r²SCAN predicts that B$_{4}$Cs$_{2}$O$_{9}$Si (No. 5) has a bulk modulus of 41 GPa.
r²SCAN predicts that Ba$_{4}$Nb$_{2}$O$_{9}$ (No. 176) has a bulk modulus of 81 GPa.
r²SCAN predicts that Ta3Co (Pm-3n) has a bulk modulus of 211 GPa.
r²SCAN gives Al$_{5}$O$_{12}$Sc$_{3}$ (No. 230) a bulk modulus of 194 GPa.
r²SCAN predicts that CaS$_{3}$ (No. 113) has a bulk modulus of 45 GPa.
r²SCAN+rVV10 gives LiO$_{6}$TaTe (No. 113) a bulk modulus of 110 GPa.
r²SCAN+D4 gives ClFO$_{2}$W (No. 9) a bulk modulus of 30 GPa.
r²SCAN predicts that MgO$_{8}$P$_{2}$Ra$_{2}$ (No. 14) has a bulk modulus of 72 GPa.
r²SCAN gives LaTa2O6 (C2/m) a bulk modulus of 141 GPa.
r²SCAN+rVV10 gives As$_{4}$BeCdSn$_{2}$ (No. 121) a bulk modulus of 65 GPa.
r²SCAN+rVV10 gives AsBa$_{4}$Br$_{5}$ (No. 71) a bulk modulus of 25 GPa.
r²SCAN predicts that CaLiSb (No. 62) has a bulk modulus of 38 GPa.
GGA-PBEsol gives MgCuAs (Pnma) a bulk modulus of 86 GPa.
r²SCAN predicts that Ba$_{4}$Nb$_{2}$O$_{12}$W (No. 166) has a bulk modulus of 114 GPa.
r²SCAN predicts that Al$_{3}$CoY$_{3}$ (No. 12) has a bulk modulus of 68 GPa.
r²SCAN gives NiTi$_{8}$Zn$_{3}$ (No. 123) a bulk modulus of 128 GPa.
r²SCAN+rVV10 predicts that CuPdSe$_{2}$ (No. 12) has a bulk modulus of 65 GPa.
r²SCAN gives Ba$_{7}$C$_{8}$F$_{16}$O$_{24}$WZn$_{8}$ (No. 1) a bulk modulus of 62 GPa.
r²SCAN+rVV10 predicts that rock-salt PbPo has a bulk modulus of 42 GPa.
r²SCAN predicts that 6H-BaRuO3 (P63/mmc) has a bulk modulus of 147 GPa.
r²SCAN predicts that NaPdSr$_{2}$ (No. 12) has a bulk modulus of 15 GPa.
r²SCAN predicts that CaCu5-type LaNi5 (P6/mmm) has a bulk modulus of 147 GPa. Experiment gives it a bulk modulus of 127 GPa (hexagonal).
r²SCAN+U predicts that spinel In$_{2}$O$_{4}$Zn (No. 227) has a bulk modulus of 157 GPa.
r²SCAN gives Ni$_{3}$PdSi$_{4}$ (No. 11) a bulk modulus of 176 GPa.